Calculated properties

crystal & symmetry & case & method & remark & average electron effective mass [m_e] & lab value \\
\hline
triclinic C9H9NO2 & P-1 & -2.4% isotropic strain within the (001) plane & r²SCAN+D3(BJ) & doubtful & 1.40 & - \\
PbSrPBr & R3m & - & r²SCAN & - & 0.27 & - \\
rhombohedral C4 Cl3 Co1 Ge1 O4 & R3 & at the lattice parameters of C4Cl3CoO4Sn & r²SCAN+D3(BJ) & - & 2.78 & - \\
tetragonal O8 P1 Sc2 V1 & I-4m2 & under 1.5 GPa & GGA-PBEsol & - & 1.54 & - \\
LiTePSe & R3m & - & r²SCAN & doubtful: the gap is so narrow that the bands may be inverted & 0.07 & - \\
α-SnS & Pnma & +0.8% isotropic strain within the (001) plane & GGA-PBEsol & doubtful: it relaxed to a cell whose proportions differ from the given one's by over 8% & 0.20 & unstrained SnS (orthorhombic, Pnma): electron mass 0.45 m_e (density-of-states) \\
Rb2NaLaF6 & I4/m & - & r²SCAN & - & 0.52 & - \\
C10H4As2S2 & P21/c & - & r²SCAN+D3(BJ) & - & 2.32 & - \\